Calculated properties

CoSi2 [Fm-3m, #225], palladium atoms randomly occupying cobalt lattice sites, c = 2.9/100 per lattice site, or 9% relative to Co sites only | PBEsol | minimum Pd–Pd nearest-neighbor distance 3.77 Å | minimum interatomic distance r_min for Pd-Co pairs 3.74 Å | minimum interatomic distance r_min for Pd-Si pairs 2.42 Å | minimum Co–Co nearest-neighbor distance 3.72 Å | minimum interatomic distance r_min for Co-Si pairs 2.25 Å | minimum Si–Si nearest-neighbor distance 2.50 Å